the aqueous equilibrium [Cu(NH3)3]⁺ + NH3 ⇌ [Cu(NH3)4]⁺
functional: ωB97M-V/C-PCM//B3LYP-D4 with no outer waters
remark: the same calculation in ωB97M-V/SMD missed its lab check
log10 of the stability constant at 25 °C: -1.9

the aqueous equilibrium [Mn(H2O)6]²⁺ + C2H4NO2⁻ ⇌ [Mn(C2H4NO2)(H2O)4]⁺ + 2 H2O, ligand, in any protonation state: glycinate
functional: r²SCAN-D4/SMD//B3LYP-D4 with 12 explicit outer waters
remark: the same calculation in ωB97M-V/SMD missed its lab check; the method's mean absolute error on like measurements is 1.9 log units
log10 of the stability constant at 25 °C: 4.9

formation of [Ga(C$_3$H$_2$O$_4$)$_2$(H$_2$O)$_2$]⁻ from [Ga(C$_3$H$_2$O$_4$)(H$_2$O)$_4$]⁺ and C$_3$H$_2$O$_4$²⁻ in aqueous solution with release of 2 H$_2$O, ligand, in any protonation state: malonate
functional: r²SCAN-D4/SMD//B3LYP-D4 with no outer waters
remark: the same calculation in ωB97M-V/SMD missed its lab check; the method's mean absolute error on like measurements is 8.8 log units
log10 of the stability constant at 25 °C: 20.4

displacement of H$_2$O from [Co(H$_2$O)$_6$]³⁺ by NH$_3$ to form [Co(NH$_3$)(H$_2$O)$_5$]³⁺ in aqueous solution
functional: ωB97M-V/SMD//B3LYP-D4 with no outer waters
remark: this method missed its lab check; the method's mean absolute error on like measurements is 8.1 log units
log10 of the stability constant at 25 °C: 12.0
standard molar Gibbs energy of reaction at 25 °C: -68.2 kJ mol⁻¹

aqueous complexation of [Cu(NH$_3$)$_2$(H$_2$O)$_4$]²⁺ by NH$_3$ yielding [Cu(NH$_3$)$_3$(H$_2$O)$_2$]²⁺ + 2 H$_2$O
functional: r²SCAN-D4/SMD//B3LYP-D4 with no outer waters
remark: the same calculation in ωB97M-V/SMD missed its lab check; the method's mean absolute error on like measurements is 8.8 log units
log10 of the stability constant at 25 °C: 6.2

coordination of the HO$_2$⁻ anion to [Cd(HO$_2$)(H$_2$O)$_5$]⁺ in water to yield neutral [Cd(HO$_2$)$_2$(H$_2$O)$_4$] and release one H$_2$O, ligand, in any protonation state: peroxide
functional: PBE0-D3(BJ)/SMD//B3LYP-D4 with no outer waters
remark: the same calculation in ωB97M-V/SMD missed its lab check; the method's mean absolute error on like measurements is 8.8 log units; a structure keeps a stray imaginary mode
log10 of the stability constant at 25 °C: 6.9

reaction [In(H$_2$O)$_6$]³⁺ + C$_2$H$_3$O$_2$⁻ ⇌ [In(C$_2$H$_3$O$_2$)(H$_2$O)$_5$]²⁺ + H$_2$O in aqueous solution, ligand, in any protonation state: acetate
functional: r²SCAN-D4/SMD//B3LYP-D4 with no outer waters
remark: the same calculation in ωB97M-V/SMD missed its lab check; the method's mean absolute error on like measurements is 8.8 log units
log10 of the stability constant at 25 °C: 13.8

aqueous equilibrium [Ce(H2O)8]³⁺ + HPO4²⁻ ⇌ [Ce(HPO4)(H2O)8]⁺, ligand, in any protonation state: phosphate
functional: r²SCAN-D4/SMD//B3LYP-D4 with no outer waters
remark: the same calculation in ωB97M-V/SMD missed its lab check; the method's mean absolute error on like measurements is 8.8 log units; Ce's f orbital was held fixed, which can move it by several kJ/mol
log10 of the stability constant at 25 °C: 15.9